a Pd13Te2(221) slab (#2) (slab: large) was studied in RPBE, where its adsorption energy of OOH by RPBE equals 4.12 eV.
Within RPBE, a Pd3Cu13(111) slab (#38) (slab: large) is found to have an adsorption energy of OOH by RPBE of 3.565 eV.
a BiNi4O8(0001) slab (#166) was studied in RPBE, where its adsorption energy of OOH by RPBE equals 3.86 eV.
Within RPBE, a Cu3O2F2(110) slab (#14) (remark: relaxed again to a volume 11% larger than its try's) is found to have an adsorption energy of OOH by RPBE of 3.80 eV.
CaPd3Au2 (#191) was studied in RPBE (remark: +3.18 eV and +2.76 eV on other faces), where its adsorption energy of OOH by RPBE equals 2.77 eV.
Within RPBE, CuPd5Se8 (#12) (slab: large) (remark: +4.16 eV on another face) is found to have an adsorption energy of OOH by RPBE of 4.42 eV.
Nb6Sn5 (#71) was studied in RPBE (remark: +1.85 eV on another face), where its adsorption energy of OOH by RPBE equals 2.762 eV.
a SmRhBi(101) slab (#62) (slab: large) was studied in RPBE, where its adsorption energy of OOH by RPBE equals 2.68 eV.
Within RPBE, Cu2GeTe2Se (#44) (remark: +3.50 eV on another face) is found to have an adsorption energy of OOH by RPBE of 4.35 eV.
Within RPBE, TaNiAs (#62) (remark: +2.54 eV on another face) is found to have an adsorption energy of OOH by RPBE of 2.13 eV.